Simulation summary

Task: estimate the HSE06 result for La2AuGe (#123) (remark: doubtful: it includes the strain energy of another functional's geometry).
Answer: heat of formation -0.78 eV per atom

Q: What does PET-OMat-S (machine-learned potential) give for Fe4Pt2Pd2Ni (#12)?
A: The heat of formation is -0.11 eV per atom.

Q: What does MS-B86bl give for Nb4B7C (#187)?
A: The heat of formation is -0.48 eV per atom.

Q: What does PET-OMat-S (machine-learned potential) give for In3Ga2AlAs6 (C2)?
A: The heat of formation is -0.29 eV per atom.

Task: estimate the LDA result for Ni3Au2In2 (#166) (remark: doubtful: it includes the strain energy of another functional's geometry).
Answer: heat of formation -0.08 eV per atom

Task: estimate the PBEsol result for Zr4VIrGa2 (#139).
Answer: heat of formation -0.47 eV per atom

Task: estimate the r²SCAN result for In2GaAlTe4 (#5).
Answer: heat of formation -0.35 eV per atom

Task: estimate the r²SCAN result for FePt3Ga (#15).
Answer: heat of formation -0.44 eV per atom

Q: What does PBEsol give for magnesium zirconate (MgZrO3) (#148)?
A: The heat of formation is -3.15 eV per atom.

Q: What does r2SCAN+D3(BJ) give for ordered Ga0.6Al0.4P (#5) (remark: doubtful: it includes the strain energy of another functional's geometry)?
A: The heat of formation is -0.60 eV per atom.

Task: estimate the BEEF-vdW result for ZrTi2GeO8 (#35) (remark: doubtful: it includes the strain energy of another functional's geometry).
Answer: heat of formation -2.74 eV per atom

Q: What does HSE06 give for Ca2Pd6Si (#166) (remark: doubtful: it includes the strain energy of another functional's geometry)?
A: The heat of formation is -0.91 eV per atom.

Q: What does r²SCAN give for KAgReBr3Cl3 (#1)?
A: The heat of formation is -1.02 eV per atom.

Q: What does r²SCAN give for Hf2TaMoSi2 (Pmc21)?
A: The heat of formation is -0.79 eV per atom.

Task: estimate the r²SCAN result for K2SrPbGe2O7 (#143).
Answer: heat of formation -1.99 eV per atom

Q: What does MACE-MPA-0 (machine-learned potential) give for Sc2Co3Cu3Au (#8)?
A: The heat of formation is -0.28 eV per atom.

Q: What does BEEF-vdW give for Ba3In2Ge2 (#71) (remark: doubtful: it includes the strain energy of another functional's geometry)?
A: The heat of formation is -0.51 eV per atom.

Task: estimate the PET-OMAD-S (machine-learned potential) result for Ba2Au3 (#63).
Answer: heat of formation -0.64 eV per atom

Q: What does r²SCAN give for CoNi4Ag3 (#65)?
A: The heat of formation is 0.31 eV per atom.

Task: estimate the PET-OMat-S (machine-learned potential) result for SrPtGa3 (I4mm).
Answer: heat of formation -0.66 eV per atom

Task: estimate the HSE06 result for La2In (#62) (remark: doubtful: it includes the strain energy of another functional's geometry).
Answer: heat of formation -0.48 eV per atom

Task: estimate the PET-MAD-S 1.6 (machine-learned potential) result for HfZrPd4In2 (#187).
Answer: heat of formation -0.70 eV per atom

Task: estimate the rev-vdW-DF2 result for Sn2PtSe6 (#148).
Answer: heat of formation -0.40 eV per atom

Q: What does r2SCAN+D3(BJ)-ATM give for CaCuF5 (C2/c) (remark: not the ground state)?
A: The heat of formation is -2.75 eV per atom.

Task: estimate the r2SCAN+rVV10 result for Ti3Ni2Si4 (#12).
Answer: heat of formation -0.73 eV per atom

Task: estimate the SG4 result for In5Te2Se2S (#160) (remark: doubtful: it includes the strain energy of another functional's geometry).
Answer: heat of formation -0.34 eV per atom

Task: estimate the LDA result for rhombohedral trinickel diselenide (remark: doubtful: it includes the strain energy of another functional's geometry).
Answer: heat of formation -0.26 eV per atom
Measurements on Ni3Se2 (R32) find a formation enthalpy of -179.5 kJ/mol (298.15 K, direct reaction calorimetry).

Q: What does rev-vdW-DF2 give for SnWMoSe6 (Cm)?
A: The heat of formation is -0.35 eV per atom.

Q: What does PET-OMat-S (machine-learned potential) give for Fe3Ir8 (#12)?
A: The heat of formation is -0.06 eV per atom.

Q: What does SOGGA give for Cs2CeI3Br3 (#1)?
A: The heat of formation is -1.69 eV per atom.

Q: What does MACE-MPA-0 (machine-learned potential) give for IrCoRhAl4 (#38)?
A: The heat of formation is -0.77 eV per atom.

Q: What does PET-OMat-S (machine-learned potential) give for InGa4P2As3 (I-4m2)?
A: The heat of formation is -0.32 eV per atom.